PdAgO2 (Pmna) by HSE06 hybrid DFT => atomic volume 13.4 A^3/atom
Ag2CdZrSe2Te2 (Fmm2) by r2SCAN+rVV10 => direction-averaged hole mass m_h (harmonic mean) 0.639 m₀
CsRbS (F-43m) by GGA-PBEsol (remark: doubtful) => direction-averaged hole mass m_h (harmonic mean) 2.136 m₀
LiMg2AlSe4 (I-4) by PET-MAD-S 1.6 (machine-learned potential) (remark: without LO-TO splitting) => highest Γ-point phonon frequency 383 cm⁻¹